Computed values

We ran r²SCAN on YCaIO6 in P-31c and found that its ΔEf is -2.1 eV atom⁻¹.
We ran r²SCAN on Bi2YO4Cl in P4/mmm and found that its crystallographic density Dx is 7.52 g/cm³, its formation energy ΔEcp relative to the most competing phases is -78 meV per atom and its cohesive energy per atom is 4.90 eV atom⁻¹.
We ran the study of a defect (r2SCAN+rVV10, against HSE06's band edges) on the beryllium interstitial in In2Ag2Se3S in C2 and found that its E_f(defect) at EF = (EV + EC)/2 for the most favorable chemical potentials is 2.05 eV and its ΔEf of the interstitial (EF at mid-gap, μ of the pure element) is 0.07 eV.
When ThCr2Si2-type BaCo2As2 in I4/mmm (double counting: fixed, kelvin: 600) is calculated with r2SCAN+DMFT at 600 K with a fixed double counting, the smaller of the magnetic-ion shares of the valence and conduction band edge states in DMFT, taken as 0 when no gap exists or a wide band sets it is 0.00 %.
We ran HSE06 on jadeite (AlNaSi2O6) in C2/c and found that its theoretical bandgap energy is 7.5 eV.
When GdIr3B2 in P6/mmm is calculated with r²SCAN, the ΔEf is -0.7 eV atom⁻¹.
We ran r²SCAN on Au3Zr5 in P4/mmm (remark: the magnetic order is undecided) and found that its net spin moment is 0.0 μB per atom.
When Ca2BaSi3O9 in P-1 is calculated with HSE06, the theoretical minimum direct band gap is 6.51 eV and the theoretical band gap with SOC is 6.51 eV.
We ran r²SCAN on Pd3S4 in Fd-3m and found that its net spin moment is 0.0 μB per atom.
When HfMgN2 in R-3m is calculated with r²SCAN, the B0 is 197 GPa.
When Zn15Ba2Li2 in R-3m is calculated with r2SCAN+rVV10, the B0 is 62 GPa.
When antiperovskite AlTi3C (100) is calculated with r²SCAN, the surface formation energy is 2.1 J/m^2.
When praseodymium incorporated on the titanium sublattice in Ti3Zn2O8 in P63mc is calculated with the study of a defect (r2SCAN, against HSE06's band edges), the E_f(defect) at EF = (EV + EC)/2 for the most favorable chemical potentials is 2.74 eV.
We ran the study of doping limits (r2SCAN, against HSE06's band edges) on Hf3CeO8 in P-1 and found that its lowest Fermi level attainable by p-type doping, referenced to the VBM is 1.32 eV.
When Ta5S2 in I4/mmm is calculated with r2SCAN+rVV10, the crystal elongation from the Wulff construction is 1, the particle flatness (Wulff model) is 5.38, the fraction of the Wulff shape covered by the predominant {hkl} family is 72 %, the area-weighted mean surface energy from the Wulff construction is 0.87 J/m^2, the formation energy ΔEf for a 5 nm crystallite is -0.424 eV atom⁻¹ and the equilibrium morphology sphericity is 0.60.
We ran r²SCAN on Lu7Y8CoO32 (1-11) in Cm and found that its surface formation energy is 1.1 J/m^2.